Task: estimate the r2SCAN+rVV10 result for a vacuum-separated HfO2 (111) slab containing 3 cation planes and constructed from the non-centrosymmetric orthorhombic structure (space group Pca2_1) (polar c axis, bare surfaces) (remark: not checked against measurements).
Answer: effective coordination number in cation layer 1 (counted from the polarization's positive face) 5.6, effective coordination number in cation layer 2 (counted from the polarization's positive face) 6.7 and effective coordination number in cation layer 3 (counted from the polarization's positive face) 5.7

Q: What does r2SCAN+rVV10 give for a free-standing (110) slab of tetragonal (P42/nmc) ZrO2 with 4 cation layers (indexed in a 3.6 × 3.6 × 5.2 Å basis, double-sided H2O adsorption, 2 per side per 26 Å² cell) (remark: not checked against measurements)?
A: The effective coordination number in cation layer 1 (counted from the surface, mean of both faces) is 7.6 and the effective coordination number in cation layer 2 (counted from the surface, mean of both faces) is 6.3.

Task: estimate the r2SCAN+rVV10 result for a vacuum-separated Hf0.5Zr0.5O2 (100) slab containing 6 cation layers and constructed from the monoclinic structure (space group P21/c) (2 HCl adsorbed on each side of the slab per 27 Å² cell, alternating Hf and Zr cation planes) (remark: not checked against measurements).
Answer: effective coordination number in cation layer 1 (counted from the surface, mean of both faces) 6.7, effective coordination number in cation layer 2 (counted from the surface, mean of both faces) 6.8 and effective coordination number in cation layer 3 (counted from the surface, mean of both faces) 6.8

Q: What does r2SCAN+rVV10 give for a (110)-cut slab of alpha-PbO2-type TiO2 (Pbcn) with 5 cationic layers and vacuum on both sides (pristine surface, indexed using lattice parameters 4.5, 5.5 and 4.9 Å) (remark: not checked against measurements)?
A: The effective coordination number in cation layer 1 (counted from the surface, mean of both faces) is 5.1, the effective coordination number in cation layer 2 (counted from the surface, mean of both faces) is 5.7 and the effective coordination number in cation layer 3 (counted from the surface, mean of both faces) is 5.7.

Q: What does r2SCAN+rVV10 give for a free-standing β-Ga2O3 (-201) slab (C2/m phase) with 6 cation layers (pristine surface, indexed using lattice parameters 12.2, 3.0 and 5.8 Å) (remark: not checked against measurements)?
A: The effective coordination number in cation layer 1 (counted from the surface, mean of both faces) is 4.6, the effective coordination number in cation layer 2 (counted from the surface, mean of both faces) is 4.7 and the effective coordination number in cation layer 3 (counted from the surface, mean of both faces) is 4.9.

Q: What does r2SCAN+rVV10 give for a freestanding Al2O3 thin film with (001) surfaces and 3 cation layers derived from the bulk θ structure (C2/m) (pristine surface, indexed using lattice parameters 11.8, 2.9 and 5.6 Å) (remark: not checked against measurements)?
A: The effective coordination number in cation layer 1 (counted from the face with the higher vacuum level) is 3.9, the effective coordination number in cation layer 2 (counted from the face with the higher vacuum level) is 4.8 and the effective coordination number in cation layer 3 (counted from the face with the higher vacuum level) is 4.2.